Simulation summary

Task: estimate the DFT-LDA result for Mg8Pt4Pd2ZnIn (space group P2/m, No. 10).
Answer: density of states N(E) averaged over approximately EF ± 0.4 eV 0.315 states/eV per atom

Q: What does OFR2 give for Nb2Se (space group C2/m, No. 12)?
A: The density of states N(E) averaged over approximately EF ± 0.4 eV is 0.592 states/eV per atom.

Q: What does rVV10 give for Ti8CoIr (space group P21/m, No. 11) (applied [001]–[100] shear of +2.25%)?
A: The density of states N(E) averaged over approximately EF ± 0.4 eV is 1.312 states/eV per atom.

Q: What does DFT (PBEsol) give for CrNi3As2 (space group Ibam) (on the lattice of CrPd3As2)?
A: The density of states N(E) averaged over approximately EF ± 0.4 eV is 1.139 states/eV per atom, the spin polarisation near the Fermi level is -2.56 % and the maximum local spin moment is 1.321 μ_B.

Q: What does DFT (PBEsol) give for TaCr2Mo8 (space group C2/m, No. 12)?
A: The density of states N(E) averaged over approximately EF ± 0.4 eV is 0.666 states/eV per atom, the isotropic shear modulus μ (Hill approximation) is 116.2 GPa, the Young's modulus E in the Hill approximation is 304.7 GPa, the νH is 0.311, the polycrystalline longitudinal sound velocity is 6.289 km/s and the polycrystalline transverse sound velocity is 3.293 km/s.

Q: What does DFT (PBEsol) give for NbCo6Ti5 (space group Cmmm, No. 65)?
A: The density of states N(E) averaged over approximately EF ± 0.4 eV is 1.165 states/eV per atom, the spin polarisation near the Fermi level is 10.30 %, the isotropic shear modulus μ (Hill approximation) is 46.40 GPa, the Young's modulus E in the Hill approximation is 128.3 GPa, the maximum local spin moment is 0.879 μ_B and the νH is 0.382.

Q: What does DFT-LDA give for Mo2As2P (space group Amm2)?
A: The density of states N(E) averaged over approximately EF ± 0.4 eV is 0.279 states/eV per atom.

Q: What does HSE06 hybrid DFT give for Ba2Ir2Al7Tl (space group P2/m) (remark: doubtful)?
A: The density of states N(E) averaged over approximately EF ± 0.4 eV is 0.260 states/eV per atom.

Q: What does MVS give for niobium(IV) selenide (NbSe2) (space group P63/mmc, No. 194) (uniaxially strained by -3% along [1-100])?
A: The density of states N(E) averaged over approximately EF ± 0.4 eV is 0.579 states/eV per atom.

Task: estimate the DFT-LDA result for CoAg2Cu3Sn6 (space group P3m1).
Answer: density of states N(E) averaged over approximately EF ± 0.4 eV 0.447 states/eV per atom

Task: estimate the HISS result for Fe5Ru4Si3 (space group Imm2, No. 44).
Answer: density of states N(E) averaged over approximately EF ± 0.4 eV 0.128 states/eV per atom, spin polarisation near the Fermi level 42.97 % and maximum local spin moment 3.437 μ_B

Task: estimate the r2SCAN-L result for Cu3AsS3Se (space group Ama2, No. 40).
Answer: density of states N(E) averaged over approximately EF ± 0.4 eV 0.271 states/eV per atom

Q: What does r2SCAN meta-GGA give for Mn4FeRu3Ni4Al4 (space group P-43m, No. 215)?
A: The density of states N(E) averaged over approximately EF ± 0.4 eV is 0.522 states/eV per atom, the spin polarisation near the Fermi level is 70.67 % and the maximum local spin moment is 3.383 μ_B.

Q: What does GAM give for Y4GeBiSe2 (space group Imma, No. 74) (ordered Imma structure with 62% unlike-atom pairs)?
A: The density of states N(E) averaged over approximately EF ± 0.4 eV is 0.304 states/eV per atom.

Task: estimate the DFT (PBEsol) result for TaNb (space group I41/amd).
Answer: density of states N(E) averaged over approximately EF ± 0.4 eV 1.377 states/eV per atom

Task: estimate the DFT (PBEsol) result for Ti2Nb4Mo8AlAg (space group C2/m, No. 12) (uniaxially strained by +0.8% along [100]).
Answer: density of states N(E) averaged over approximately EF ± 0.4 eV 0.975 states/eV per atom, energy relative to the unstrained structure 0.668 meV per atom and applied uniaxial stress (σ > 0 for tension) 1.773 GPa